orthorhombic Au2Zn in Cmc21, #36
functional: DFT (PBEsol)
DOS near EF (about ±0.2 eV): 0.279 states/eV per atom
unscreened plasma energy averaged over polarisation directions: 7.006 eV
directionally averaged resistivity–mean free path product: 11.43 10⁻¹⁶ Ω m²

tetragonal RhAg4 in I4/m, #87, ε_[001] = +2.4%, uniaxial
functional: r2SCAN+rVV10
DOS near EF (about ±0.2 eV): 0.430 states/eV per atom

HfTiVN3 in P3m1, -0.8% biaxial strain in the (0001) plane
functional: hybrid DFT (HSE06)
DOS near EF (about ±0.2 eV): 0.379 states/eV per atom
strain energy per atom: 1.714 meV per atom
average in-plane normal stress (+ tensile, − compressive): -2.666 GPa

Zr2Cd in P63/mmc, on the lattice of Zr2In
functional: DFT (PBEsol)
DOS near EF (about ±0.2 eV): 1.502 states/eV per atom
unscreened plasma energy averaged over polarisation directions: 3.338 eV
intraband plasma energy for polarisation parallel to the basal plane: 2.951 eV
intraband plasma frequency ωp (E ∥ c): 4.000 eV
directionally averaged resistivity–mean free path product: 12.57 10⁻¹⁶ Ω m²
basal-plane ρλ: 15.51 10⁻¹⁶ Ω m²

orthorhombic BaSrIr4Ge4 in Cmmm, #65
functional: DFT (PBEsol)
DOS near EF (about ±0.2 eV): 0.283 states/eV per atom
Hill-averaged shear modulus GH: 64.72 GPa
E_VRH: 157.8 GPa
Poisson's ratio νH in the Hill approximation: 0.219
longitudinal sound velocity vl (polycrystalline): 4.043 km/s
polycrystalline shear wave velocity: 2.426 km/s

rhombohedral Sn9Si in R3m, #160, biaxially strained by +1% in the (0001) plane
functional: r2SCAN+SOC
DOS near EF (about ±0.2 eV): 0.036 states/eV per atom

tetragonal Ti3ZnAl2 in P4/mmm, #123
functional: r2SCAN+SOC
DOS near EF (about ±0.2 eV): 0.794 states/eV per atom

cubic TiOsGa2 in F-43m, #216
functional: DFT (PBEsol)
DOS near EF (about ±0.2 eV): 0.175 states/eV per atom
Fermi velocity averaged over the Fermi surface: 2.769 10⁵ m/s

BaCdAg2Zn in F222
functional: r2SCAN+SOC
DOS near EF (about ±0.2 eV): 0.476 states/eV per atom

trigonal Rh3Ag2Sb in P-3m1, #164
functional: DFT (LDA)
DOS near EF (about ±0.2 eV): 0.911 states/eV per atom

YRh2NiB in P4/mmm
functional: DFT (r2SCAN)
DOS near EF (about ±0.2 eV): 0.063 states/eV per atom
unscreened plasma energy averaged over polarisation directions: 1.967 eV
intraband plasma energy for polarisation parallel to the basal plane: 2.169 eV
intraband plasma frequency ωp (E ∥ c): 1.486 eV
directionally averaged resistivity–mean free path product: 83.96 10⁻¹⁶ Ω m²
basal-plane ρλ: 70.48 10⁻¹⁶ Ω m²

CdTi in P-6m2, on the lattice of MgTi
functional: optB88-vdW
DOS near EF (about ±0.2 eV): 0.796 states/eV per atom

trigonal RbLiZnF6 in P312, #149
functional: DFT (r2SCAN)
remark: doubtful: two programs disagree under PBEsol
DOS near EF (about ±0.2 eV): 1.140 states/eV per atom

trigonal Hf2NbC3 in P-3m1, #164
functional: r2SCAN+SOC
DOS near EF (about ±0.2 eV): 0.248 states/eV per atom

tetragonal Ti6In2N in P4/mmm, #123
functional: MS-B86bl
DOS near EF (about ±0.2 eV): 1.154 states/eV per atom

tetragonal Hf2LiIn in P4/mmm, #123
functional: WC
DOS near EF (about ±0.2 eV): 0.456 states/eV per atom
Fermi velocity averaged over the Fermi surface: 3.194 10⁵ m/s